DFT results

compound; space group; system; functional; calculated band gap [eV]
FrRbAg2Te2; P-3m1; on the lattice of FrKAg2Te2; HSE; 1.3
monoclinic PtCl3I; No. 12; ε_biax = -1.2% in the (001) plane; DFT-LDA; 0.4